Calculations on an I atom (bonded to Ti; accepting 2 H bonds from O; one of 4 alike) of intact adsorbed TiI4 on hydroxylated α-Al2O3(0001), with 15.3 bridging OH per nm² (coverage 0.73 per nm²) with r2SCAN+rVV10 yield an I–Ti bond length of 2.84 Å, a shortest H···acceptor distance among hydrogen bonds accepted from O of 2.60 Å and a height above the topmost non-hydrogen atom of the adsorbate-free surface of 2.9 Å. With r2SCAN+rVV10, we obtain for an I atom (bonded to Ti, and to 2 Ru of the surface; one of 3 alike) of intact adsorbed TiI4 on clean (110)-oriented RuAl surface (surface coverage 1.00 nm⁻²) (remark: partly dissociated, with a bond stretched by over 18%; at best metastable, as a reacted form is lower) an I–Ti bond length of 2.81 Å, a distance from I to the nearest surface Ru atom of 2.75 Å, a longest adsorbate–surface I–Ru bond of 2.88 Å and a height above the topmost non-hydrogen atom of the adsorbate-free surface of 2.5 Å.